{"compound": "SrAgAu4", "space_group": "F-43m", "method": "r2SCAN meta-GGA", "formation energy [eV/atom]": -0.44}
{"compound": "rhombohedral strontium carbonate", "space_group": "R3m", "method": "r2SCAN meta-GGA", "formation energy [eV/atom]": -2.43, "observed": "SrCO3 (strontianite, Pnma): formation enthalpy -1218 kJ/mol (298 K)"}
{"compound": "CeIrN", "space_group": "P42/mmc", "method": "r2SCAN meta-GGA", "formation energy [eV/atom]": -0.96}
{"compound": "tetragonal Na2InAlS4", "space_group": "I-4", "method": "r2SCAN+rVV10", "formation energy [eV/atom]": -1.23}
{"compound": "trigonal strontium subnitride", "space_group": "P-3m1", "method": "DFT (PBEsol)", "formation energy [eV/atom]": -0.63}
{"compound": "BiCdO2Cl", "space_group": "P21/m", "method": "r2SCAN+D4", "formation energy [eV/atom]": -1.43}
{"compound": "tetragonal CaSnN2", "space_group": "I-42d", "method": "HSE06 hybrid DFT", "formation energy [eV/atom]": -0.39}
{"compound": "orthorhombic CsCu4P2", "space_group": "Cmmm", "method": "r2SCAN meta-GGA", "formation energy [eV/atom]": -0.24}
{"compound": "Rb(AsF3)(BF4)", "space_group": "R3", "method": "r2SCAN meta-GGA", "formation energy [eV/atom]": -2.82}
{"compound": "trigonal CaPt2O6", "space_group": "P-31m", "method": "r2SCAN meta-GGA", "formation energy [eV/atom]": -1.14}
{"compound": "cubic SrScTl2", "space_group": "Fm-3m", "method": "r2SCAN meta-GGA", "formation energy [eV/atom]": -0.32}
{"compound": "tetragonal K2LaBrF4", "space_group": "P4/mmm", "method": "DFT (PBEsol)", "formation energy [eV/atom]": -3.23}